Computed values

GaMg₂AgTe₄ in I-42m, #121, substitutional Ni on the Mg site, in the growth that favours it most
functional: r2SCAN+rVV10 with HSE06 band edges
E_form (EF at midgap): 0.77 eV

β-MnB, (2 1 0) face, B termination above Mn
functional: r2SCAN
sphere-integrated magnetic moment of the topmost manganese atoms: 2.97 μ_B

InGaZnO4 in P2/m, Li on Zn's site next to a vacancy of Ga, an ordered alloy
functional: r2SCAN
remark: the host may rearrange around Li_Zn–v_Ga(+2); the host may rearrange around Li_Zn–v_Ga(+1); Li_Zn–v_Ga can rearrange into a lower defect
(2+/+) defect level above the top of the valence band: -0.17 eV

Al₂SrO₄ in C2, #5, (0 0 1) face, O termination above Sr, from the bulk band edges
functional: r2SCAN
electron affinity (EA): 1.1 eV